Formula	Symmetry	System	lab value	Method	Electron work function [eV]
Er₂Fe₂Si₂C(100) surface	C2/m	top layer Er, then C	-	DFT-r2SCAN	2.87
CrB-type ZrAl(021) surface	-	top layer Al, then Zr	-	DFT-r2SCAN	4.46
ScMnAsO(102) surface	P4/nmm	top layer MnO, then As	-	DFT-r2SCAN	3.83
ScTi₂(001) surface	Cmcm	top layer ScTi₂, then ScTi₂	-	DFT-r2SCAN	3.99
Sr₂Rh₃Ir(0001) surface	R-3m	top layer Ir, then Sr	-	DFT-r2SCAN	3.03
Sr₃YMg₄(001) surface	P4/mmm	top layer Sr, then Mg and Y	-	DFT-r2SCAN	2.86
Ti₆Al₂N(10-11) surface	P-3m1	top layer 2 Ti, then 2 Ti	-	DFT-r2SCAN	3.61
Li₃Pd(100) surface	Fm-3m	top layer 2 Li, then LiPd	-	DFT-r2SCAN	3.02
LaMnSiN(101) surface	P4/nmm	top layer La, then Mn	-	DFT-r2SCAN	2.55
TaMnSi	P-62m	(0001) surface, ending in Mn3Si2 over Ta3Si	-	DFT-r2SCAN	4.35
Ba6Bi3O	Cmc21	(110) surface, ending in Ba over Bi and Ba	-	r2SCAN+rVV10	2.81
theta-TaN(10-10) surface	-	top layer N, then Ta	TaN (phase not stated): work function = 4.3 eV (film, approximate, gate metal)	DFT-r2SCAN	5.40
BaYCoMnO₅(100) surface	Pm	top layer BaYO₂, then CoMnO₃	-	DFT-r2SCAN	1.57
Bi₃In₃S₈(10-11) surface	R-3m	top layer In, then 4 S	-	r2SCAN+rVV10	4.95
Sc₅SbTe₅(001) surface	C2/m	top layer Te, then ScTe	-	r2SCAN+rVV10	4.95
BiAsSe(001) surface	C2/m	top layer Se, then Bi	-	r2SCAN+rVV10	4.86
Ba₉Nb₁₀O₃₀(010) surface	P-1	top layer Nb (out of NbO₂), then O (out of BaO), NbO (out of NbO₂) and BaO	-	DFT-r2SCAN	3.11
Co₂Al₂Si(10-10) surface	P-3m1	top layer half a plane of Si, then CoAl	-	DFT-r2SCAN	4.69
SbTeSe3	P21/m	(110) surface, ending in half a plane of Sb over Te	-	r2SCAN+rVV10	4.87
Sr5Al9	R-3m	(0001) surface, ending in half a plane of Sr over Al	-	DFT-r2SCAN	2.47
CaPd₄Ag(111) surface	F-43m	top layer half a plane of Ag, then 3 Pd	-	DFT-r2SCAN	4.79
Ti₂Te₃(10-1) surface	P2₁/m	top layer Te, then Te and TiTe	-	r2SCAN+rVV10	4.68
MnIr2	Cm	(20-1) surface, ending in 3 Ir over Mn2Ir	-	DFT-r2SCAN	5.42
In₃BiTe(100) surface	P2₁/m	top layer half a plane of In, then Te	-	r2SCAN+rVV10	4.42
BaSrGa₂Si₂(0001) surface	P-3m1	top layer Ba, then Ga	-	DFT-r2SCAN	2.72
Pd₂PbBi(110) surface	Cm	top layer Pd, then Pb	-	DFT-r2SCAN	4.12
Pt₂RhSb(101) surface	P4/mmm	top layer PtSb, then PtRh	-	DFT-r2SCAN	4.49
Sc₅As₄Se(011) surface	Immm	top layer Se, then Sc	-	DFT-r2SCAN	4.72
Zr₃AlC(010) surface	Cmcm	top layer 2 Al, then 2 Zr	-	DFT-r2SCAN	4.23
kesterite-type Cu₂ZnGeTe₄(112) surface	-	top layer 4 Te, then Cu₂ZnGe	-	r2SCAN+rVV10	5.65
Ruddlesden–Popper Sr₃Ru₂O₇(010) surface	Ccce	top layer O, then Sr	-	DFT-r2SCAN	1.95
CaPdIn₄(112) surface	Cmcm	top layer In, then Pd	-	DFT-r2SCAN	3.94